First-principles data

LaFe2SnO6 (P1), at 600 K
functional: r²SCAN+U
lattice thermal conductivity along the a axis: 2.6 W m⁻¹ K⁻¹
lattice thermal conductivity along the b axis: 2.5 W m⁻¹ K⁻¹
c-axis phonon thermal conductivity k_ph: 2.2 W m⁻¹ K⁻¹

Cd2HgMgS4 (#121), at 300 K
functional: r²SCAN+rVV10
lattice contribution to the thermal conductivity: 2.0 W m⁻¹ K⁻¹
κ_lat without phonon-isotope scattering: 2.1 W m⁻¹ K⁻¹
phonon thermal conductivity for a grain size of 100 nm: 1.3 W m⁻¹ K⁻¹
lattice thermal diffusivity (D_lat): 1.3 mm²/s
volumetric specific heat at constant volume: 1.55 MJ/(m³ K)
heat-capacity-weighted anharmonic linewidth (% of frequency): 1.9